First-principles data

When the (11-20) surface of ScInS2 in P63/mmc (7.3 Å film) is calculated with PBEsol, the surface energy is 0.64 J/m2.